Calculated properties

crystal	space group	case	theory	remark	result
ZrTa2B4	Immm	(112) surface	RPBE	on (112), O next to Ta, H to B and Ta	barrier to splitting adsorbed H2O in RPBE 0.33 eV; transition-state energy for splitting H2O in RPBE -0.388 eV
alpha-dirubidium telluride	-	-	DFT-r2SCAN	-	volume 46.7 Å³/atom
Ag2SiTe2Se	Cmc21	(100) surface	r2SCAN+rVV10	-	semilocal electron affinity 4.33 eV; semilocal ionisation energy 4.99 eV
orthorhombic calcium titanium trioxide	#62	-	r2SCAN, with faces that a learned potential relaxed and DFT didn't	-	formation energy of a 5 nm particle, from slabs that a learned potential relaxed and DFT didn't -3.331 eV per atom
DyCoB	#129	-	r2SCAN+rVV10	-	density 8.35 g/cm³; energy above competing phases -8 meV/atom; states at Fermi level 0.45 per eV per atom
AlGeP(11-22) surface	#156	-	r2SCAN+rVV10	-	surface energy 1.21 J/m2
Ga7Al24SbN32	Cm	(110) surface	DFT-r2SCAN	-	surface energy 1.83 J/m2
Ba15SrZr12Ti4O48(31-1) surface	#8	-	DFT-r2SCAN	-	surface energy 1.33 J/m2
Nb5Mo4	#139	-	DFT-r2SCAN	62% if the elements aren't told apart	share of the equilibrium shape on its main form of face 36 %
AgSnTe2	#166	-	r2SCAN+rVV10	-	shear modulus 28 GPa; Young's modulus 72 GPa
CdZn4Se4S	I-4	-	G₀W₀@r2SCAN	-	calculated band gap by G0W0 2.64 eV
TiMoN2	#194	neutral N monovacancy, μ_N at the N-rich limit	DFT-r2SCAN	-	defect formation energy 3.10 eV
Li16Fe8B7CO32	C2	-	DFT-HSE06	-	volume 9.4 Å³/atom
Li2Mn3Si3O10	#15	neutral O monovacancy, μ_O at the O-rich limit	r2SCAN+U	-	defect formation energy 5.71 eV
Pt5InSi(112) surface	#123	-	DFT-r2SCAN	-	surface energy 1.64 J/m2
Sc3Si(201) surface	#86	-	DFT-r2SCAN	-	surface energy 1.40 J/m2